Calculations on Zn4Al2O7 (space group P63/mmc) with r²SCAN yield a maximum phonon frequency ω_max at the Gamma point (no NAC) of 744 cm^-1, a position of the strongest Raman peak of 608 cm^-1 and an area of the most intense Raman band as a percentage of the total spectral area of 37 %.

Calculations on ScHf3N4 (space group Pm-3m) with r²SCAN yield a maximum phonon frequency ω_max at the Gamma point (no NAC) of 510 cm^-1, a lowest optical phonon frequency of 150 cm^-1 and a vibrational frequency of scandium moving in phase with its own copies of 298 cm^-1.

Calculations on MgTaN2 (space group I41/amd) with r²SCAN yield a maximum phonon frequency ω_max at the Gamma point (no NAC) of 592 cm^-1, a lowest optical phonon frequency of 98 cm^-1 and an rms vibrational wavenumber of 422 cm^-1.

With r²SCAN, we obtain for Hf2Pd3P3 (space group Pnma) a maximum phonon frequency ω_max at the Gamma point (no NAC) of 423 cm^-1, a lowest optical phonon frequency of 32 cm^-1 and an rms vibrational wavenumber of 207.6 cm^-1.

With r²SCAN, we obtain for Zr3GeO8 (space group I-42m) a maximum phonon frequency ω_max at the Gamma point (no NAC) of 763 cm^-1, a position of the strongest Raman peak between 120 and 400 cm⁻¹ of 332 cm^-1, a Raman efficiency of the most intense line between 120 and 400 cm⁻¹ of 133.7 10⁻⁹ per cm and steradian, an area of the dominant Raman band in the 120–400 cm⁻¹ window normalised to the whole-spectrum area of 22 % and a total Raman scattering efficiency in the 120–400 cm⁻¹ range (excluding LO modes) of 269.0 10⁻⁹ per cm and steradian.

Calculations on YRh3 (space group P63/mmc) with r²SCAN yield a maximum phonon frequency ω_max at the Gamma point (no NAC) of 289 cm^-1, a lowest optical phonon frequency of 34 cm^-1 and a vibrational frequency of yttrium moving in phase with its own copies of 136.4 cm^-1.

Calculations on K2ZrGe2O7 (space group C2/c) with r²SCAN yield a maximum phonon frequency ω_max at the Gamma point (no NAC) of 884 cm^-1, an intensity of the strongest IR band in the 770–1250 cm⁻¹ region relative to the total IR intensity at all frequencies of 2 %, a band strength A of the most intense infrared absorption within 770–1250 cm⁻¹ of 192 km/mol per formula unit, a volume-normalised total infrared band strength in the range 770–1250 cm⁻¹ of 1.18 km/mol per Å³ and a ν of the strongest IR band within 770–1250 cm⁻¹ of 858 cm^-1.

Calculations on Sr2ScNbO6 (space group P21/c) with r²SCAN yield a maximum phonon frequency ω_max at the Gamma point (no NAC) of 813 cm^-1, a position of the strongest Raman peak between 700 and 1400 cm⁻¹ of 813 cm^-1, a Raman efficiency of the most intense line between 700 and 1400 cm⁻¹ of 114.0 10⁻⁹ per cm and steradian, an area of the dominant Raman band in the 700–1400 cm⁻¹ window normalised to the whole-spectrum area of 31 % and a total Raman scattering efficiency in the 700–1400 cm⁻¹ range (excluding LO modes) of 114.1 10⁻⁹ per cm and steradian.